DFT (PBEsol) run on Sc5N4P in I4/m, tetragonal, (001) face, film thickness 9.5 Å finished: work function = 4.09 eV
DFT (PBE) run on AlGaInP3 in P3m1, trigonal, (11-20) face, film thickness 4.0 Å (remark: doubtful: it includes the strain energy of another functional's geometry) finished: surface energy = 0.59 J/m²